1. NaTlSe2 (I-4m2, no. 119): LDA formation energy -0.27 eV per atom